Computed values

Calculations on (2,4-dimethylpentadienyl)(ethylcyclopentadienyl)ruthenium adsorbed on AlN(0001), with NH2 on three in four of the top Al atoms and NH3 on the rest (1.00 nm² cell) with transition-state theory on ωB97M-V//r²SCAN+rVV10 (remark: not checked against measurements; crowded by its periodic images; the polar slab has an unscreened field) yield an Arrhenius parameter E_a of molecular desorption at 250 °C of 0.82 eV, a log10[k_des,mol (s⁻¹)] at 150 °C of 8.0, a log10[k_des,mol (s⁻¹)] at 250 °C of 9.9, a log10[k_des,mol (s⁻¹)] at 350 °C of 11.1 and a log10[k_des,mol (s⁻¹)] at 450 °C of 12.0.
Calculations on the aqueous cleavage of the Si-H bond of Si(SiH3)3-H (a cluster model of silicon) by F⁻ with NH4⁺ (3 further explicit waters, etchant at 1 mol/L, its parts already together, associative path) with PBE0-D3(BJ)/SMD//B3LYP-D4 (remark: this method missed its lab check; the change with temperature is unreliable) yield a per-bond log10 TST rate (rate in s⁻¹) for 1 M preassociated etchant at T = 80 °C of -2.8.
With B3LYP-D4/C-PCM, we obtain for the fourth transition state in the aqueous cleavage of the Si-O bond of SiF3-OSiH3 (a cluster model of SiO2) by H2F3⁻ (3 further explicit waters, etchant at 1 mol/L, associative path; at this point: Si-O breaks) a length of the Si–O bond to the leaving group of 3.066 Å and a magnitude of the imaginary wavenumber of 53 cm-1.
With LAK on r²SCAN geometries, we obtain for zirconium-doped β-Ga2O3 (C2/m) at a doping level of 6.3×10²⁰ cm⁻³ (1.67% of the gallium sites) (neutral dopants periodically arranged on sites with 6-fold oxygen coordination, undoped lattice constants from r2SCAN, SOC omitted) (remark: the same calculation in HSE06 missed its lab check) a theoretical shift in bandgap energy from the undoped to the doped crystal (host-like band edges) of 0.056 eV.
Calculations on an isolated CO molecule on unsupported graphene with a V_10 pore (two fused hexagons removed) terminated by 8 H atoms, one per edge atom with rev-vdW-DF2 on r²SCAN+rVV10 geometries (remark: r2SCAN+rVV10 missed its lab check on the few such cases measured) yield a physisorption energy (negative if bound) of -0.128 eV.
Calculations on the reaction AsH3(g) → AsH2* + H* (dissociative adsorption) at the two atoms of one dimer (bare Si and bare Si) on clean Si(001)-2×1, with one As atom in the nearest like top site that isn't bonded to the site (2.36 nm² cell) with r²SCAN+rVV10 yield a TS distance between the As and Si atoms that become bonded of 2.40 Å, a TS distance between the H and Si atoms that become bonded of 2.19 Å, a transition-state interatomic distance of the As–H bond broken in the reaction of 1.62 Å and a lower bound on the TS imaginary frequency of 830 cm-1.
With r²SCAN+rVV10, we obtain for P-doped wurtzite AlN (4.17% anion substitution) (fully relaxed Al48P2N46 supercell) (remark: this method missed its lab check) a square of the thickness-mode electromechanical coupling factor k_t of 6.6 %.
Calculations on interstitial B in TiSi2 (Cmcm) with LAK + defect scattering theory (remark: not checked against measurements) yield an average residual resistivity per at.% over crystal directions, dilute limit of 12.7 μΩ cm per at.%.
With r²SCAN+rVV10, we obtain for the short-circuited VN(111)/Pca2_1-ZrO2(001)/VN(111) heterostructure with each electrode terminated by its V plane (NaCl-type VN strained onto a film of 8 cation planes, sharp-interface monodomain model, polarization relative to the cubic CaF₂-type structure) (remark: not checked against measurements) an algebraically smaller principal strain of the electrode made commensurate with the film (compression negative) of 4.8 % and an electrode ε_1 (higher principal value, matched to film, tensile +) of 5.0 %.
Calculations on the gas-phase ion-pair dissociation e⁻ + WF3Cl3 → WF3Cl2⁺ + Cl⁻ + e⁻ with B2GP-PLYP-D3(BJ)//ωB97X-D3(BJ) (remark: not checked against measurements) yield a thermochemical threshold at 0 K of 7.88 eV.
Calculations on the point defect C_Sr in cubic perovskite SrTiO3 with HSE06 + a hydrogenic model with r²SCAN's band mass (remark: the host's gap is unsure) yield a (2+/+) double donor level above the valence band of 3.33 eV, a (2+/+) double donor level below the conduction band of 0.00 eV, a (+/0) donor level above the valence band of 3.33 eV and a donor ionization energy (+/0) of 0.00 eV.
With optB88-vdW//rev-vdW-DF2, we obtain for the reaction Ru(CO)3* → Ru(CO)2* + CO* on Ru(10-11) (remark: the same calculation in rev-vdW-DF2 missed its lab check; a ligand is bound by another atom than usual; the barrier may be too low, as DFT didn't follow the whole path; an earlier saddle may be higher) an activation barrier relative to the adsorbed reactant of 0.00 eV.